First-principles data

[r2SCAN] HfRhSi (101) in Pnma: workfunction = 3.78 eV
[HSE06] CuAl2S4 in Fd-3m: calculated E_g = 0.00 eV